Computed values

Calculations on a (11-20)-oriented film of BaAuGa2 (approximately 9 Å thick, indexed in the ordered unit cell, with In on the outermost Ga sites) with DFT (LDA) yield a density of states within about 0.2 eV of the Fermi energy of 0.588 states/eV per atom.